Tl2HfCl6 (Fm-3m): calculated and measured properties

Density. Experiment gives 5.25 g/cm³. Calculations give 5.49 g/cm³ with r2SCAN+rVV10, 5.24 g/cm³ with r²SCAN and 5.41 g/cm³ with HSEsol.